Calculated properties

1. substitutional P at the S site in a freestanding 2H-WS2 monolayer under a tensile biaxial strain of 4%: HSE06 (remark: such values missed their lab check) acceptor ionization energy (0/−) 0.56 eV, E_CBM - E(0/−) 0.82 eV, position of the 0/-1 defect transition level relative to E_vac -5.33 eV
2. bare Ru(0001), band of the skeletal bend at CH2 bonded to C and two Ru (mixed with the symmetric Ru-C stretch of CH2 bonded to C and two Ru; one mode per cell) at the reacting site after the step Et* → CH2=CH2* + H* (earlier: Et is adsorbed alone), 1.0 nm² cell: r2SCAN+rVV10 (remark: the product may have lower forms) contrib. of named motion to band 42 %
3. α-SiO2(0001) (quartz) bearing 9.7 geminal Si-OH groups per nm², ordered monolayer of the aminosilane C10H12F5NSi (O-H* + R-SiMe2(NMe2) → O-SiMe2R* + HNMe2, R = pentafluorophenyl): BEEF-vdW on rev-vdW-DF2 geometries (remark: not checked against measurements; a small difference, which magnifies errors) incremental reaction energy per added molecule (1.95 → 2.44 nm⁻², negative if exothermic) 1.1 eV
4. regular Si–O bond in the interfacial region of HfO2 on Si(001), 0.4 Å into the Si from interface 1, the upper (001) face of Si against HfO2, total charge 0, reaction: Si-O + H2 → Si-H + H-O: RPBE (remark: one path at one site in one model; not checked against measurements) relative energy of the initial state (zero: separated neutral site and H2 gas molecule) 0.75 eV, transition-state energy relative to the isolated neutral site and gas-phase H2 2.81 eV, ΔE_FS vs. neutral site + H2(g) 2.73 eV
5. rhombohedral LaAlO3, Hf-on-Al substitution next to a Si-on-Al substitution, charge +2, atom: O with 1 Si at 1.78 Å, 1 Hf at 2.06 Å and 4 La at 2.60 to 2.97 Å, 1.8 Å from the defect: PBEsol ΔSCF on r2SCAN geometries (remark: such values missed their lab check) O 1s core-level binding energy shift from the defect-free crystal 0.91 eV
6. polar o-phase (Pca21) ZrO2 (111) film with 6 layers of metal ions and vacuum on both sides, polar axis c, with 1 × (OH⁻ added on the positive face and H⁺ added on the negative face), doped with 1 Si for Zr per 46 Å² cell, dopants in the middle layers: LDA on r2SCAN+rVV10 geometries (remark: not checked against measurements; sensitive to the arrangement of H; its sign can depend on which middle layer the dopants took) change in the vacuum level difference across the slab relative to the undoped slab (positively polarised face minus negatively polarised face) 0.31 eV
7. H-covered Si(100)-p(2×1) with all dimers doubly occupied (one H per dimer Si), C atom (in C5H7CuO2; bonded to O and 2 C; one of 2 alike) of the adsorbed product of the step Si-H* + Cu(acac)2 → Si-Cu(acac)* + Hacac, coverage 0.85 per nm²: r2SCAN on r2SCAN+rVV10 geometries (remark: the product may have lower forms; less sure, as electrons probably drifted into a level that the hole pulls down) C Bader charge (core-hole state, incl. hole charge) -0.38 e, screening electrons gained by the adsorbate with the core hole (Bader count, which overstates charge transfer) 0.28
8. Ti2AlC (P63/mmc), K diffusion by exchange with a vacancy, on Al's site, paired with a vacancy of Al: PBEsol on r2SCAN geometries (remark: not checked against measurements; a structure wasn't relaxed in its final electronic state) impurity–vacancy binding energy (positive if attractive) 0.30 eV